Calculated properties

Q: What does hybrid DFT (HSE06) give for Li substituting for Hg (site 4 of 4) in Hg7STe6 in I-4m2 (1 in 14)?
A: The calculated gap between filled and empty levels is 0.000 eV.

Q: What does hybrid DFT (HSE06) give for a substitutional P impurity at the Se site (next to 3 Cd and 1 Zn) in Cd3Zn5S5Se3 in Pm (1 in 6)?
A: The calculated gap between filled and empty levels is 0.000 eV.

Task: estimate the DFT-LDA result for ScAgSn2Se4 in P2/m.
Answer: calculated gap between filled and empty levels 0.067 eV

Q: What does AM05 give for a substitutional Ge impurity at the Ga site (next to 4 Sb) in ordered GaAs0.5Sb0.5 in P3m1 (1 in 16)?
A: The calculated gap between filled and empty levels is 0.000 eV.

Q: What does TASK give for a neutral Hf vacancy (next to 6 S) in Hf2Sn3S4Se6 in P3m1 (45-atom cell)?
A: The calculated gap between filled and empty levels is 0.166 eV.

Q: What does vdW-DF2 give for a substitutional Pb impurity at the Ga site (site 4 of 4) in Ga6AsSb5 in R3 (1 in 12)?
A: The calculated gap between filled and empty levels is 0.000 eV.

Q: What does DFT (PBEsol) give for C substituting for B in AlBAs2 in P-4m2 (1 in 8)?
A: The calculated gap between filled and empty levels is 0.000 eV.

Task: estimate the hybrid DFT (HSE06) result for a substitutional Cr impurity at the Ca site (11-fold site) in Ca3SiO in Imma (1 in 18).
Answer: calculated gap between filled and empty levels 0.108 eV, net spin moment of the cell 4 μB and largest spin moment on one atom 3.445 μB